Computed values

## Y5Zr3N8 (R-3m), Hf substituting for Zr, 1 in 6
r2SCAN+D3(BJ)+SOC results
density of states within about 0.4 eV of the Fermi level: 0.204 states/eV per atom

## InCdAsS(112̄0) surface (R3m), 10.6 Å film
PBEsol results
surface energy: 0.46 J/m²

## barium tungsten oxide Ba₃WO₆ (P2₁/c), N_O (site 1 of 3), 8.33% N
HSE06 results
lattice constant a: 6.129 Å
lattice constant b: 6.268 Å
lattice constant c: 10.67 Å
mean distance from the doped site to its nearest neighbour: 1.976 Å
change in volume per atom: 1.196 %

## ZrTi3Ni4Ge4 (P-43m)
r²SCAN results
hole mass (harmonic mean over directions): 0.737 m_e
shear modulus (Hill average): 91.81 GPa
Young's modulus (Hill average): 230.3 GPa
energy of mixing from TiNiGe and ZrNiGe in the F-43m structure: 17.02 meV/atom
Poisson's ratio (Hill average): 0.254
longitudinal speed of sound in a polycrystal: 6.365 km/s

## pyrite-type FeTe₂(001) surface, 12.4 Å film
HISS results
remark: doubtful: this k-mesh is coarse for a metal
electron affinity: 4.29 eV

## Ir₄La₂AsP₃ (P4̄m2), Si_As, 1 in 4
PBEsol results
substitution energy: -0.77 eV

## Hg₃SSe₂ (Cm), Zn_Hg (next to 1 S and 3 Se), 1 in 18
r²SCAN results
lattice constant a: 7.418 Å
lattice constant b: 12.86 Å
lattice constant c: 7.031 Å
mean distance from the doped site to its 4 nearest neighbours: 2.454 Å
change in volume per atom: -1.476 %

## Sr-Nb-Ir compound SrNbIr (P4/nmm), (100) surface, 11.3 Å film
MS-PBEl results
work function: 3.07 eV

## alpha-RuP₄
r2SCAN+rVV10 results
remark: doubtful: it includes the strain energy of another functional's geometry
formation energy: -0.53 eV per atom

## tin lead mercury selenide Sn₄PbHgSe₆ (C2/m)
r²SCAN results
density of states within about 0.4 eV of the Fermi level: 0.228 states/eV per atom
energy of mixing from Sn5HgSe6 and Pb5HgSe6 in the C2/m structure: 3.943 meV/atom

## Sn2Pb3HgSe6 (C2/m)
BEEF-vdW results
density of states within about 0.4 eV of the Fermi level: 0.159 states/eV per atom

## Ni₂SrAs₂O₈ (R3̄)
DD-RSH-CAM results
calculated widest gap near the Fermi level: 6.391 eV
calculated gap between filled and empty levels: 6.391 eV
largest spin moment on one atom: 1.850 μB